DFT results

## In₂GaAlN₄ (space group Cm, monoclinic), neutral Al-site vacancy, 32-atom cell, from the pure elements
PET-OMat-S (machine-learned potential) results
remark: doubtful: the cell isn't fully relaxed
energy of formation: 8.38 eV

## Ge₅Si (space group R3, rhombohedral), neutral Ge-site vacancy (site 6 of 6), 24-atom cell, Ge-rich
rev-vdW-DF2 results
remark: doubtful: it includes the strain energy of another functional's geometry
energy of formation: 1.96 eV

## ScIn₃N₄ (space group Pm3̄m, cubic), neutral N-site vacancy (next to 6 In), 32-atom cell, from the pure elements
PBE results
remark: doubtful: it includes the strain energy of another functional's geometry
energy of formation: 1.52 eV

## NaZnAs (space group P4/nmm, tetragonal), neutral As antisite on the Na site, 24-atom cell, from the pure elements
revPBE+D3(BJ) results
remark: doubtful: it includes the strain energy of another functional's geometry
energy of formation: 2.47 eV

## W3MoGeSi7 (space group Cm), neutral W vacancy (site 1 of 3), 36-atom cell, from the pure elements
MACE-MPA-0 (machine-learned potential) results
energy of formation: 2.61 eV

## Ge₅SiN₈ (space group Pm, monoclinic), neutral H interstitial defect, 28-atom cell, from the pure elements
BLYP results
remark: doubtful: it includes the strain energy of another functional's geometry
energy of formation: 2.38 eV

## CsGeI₃ (cesium germanium triiodide) (space group R3m, rhombohedral), neutral I-site vacancy, 45-atom cell, from the pure elements
PBEsol results
energy of formation: 2.07 eV

## Ta₂NbWC₄ (space group P3m1, trigonal), neutral Nb antisite on the Ta site (site 1 of 2), 32-atom cell, from the pure elements
MACE-MPA-0 (machine-learned potential) results
energy of formation: 0.24 eV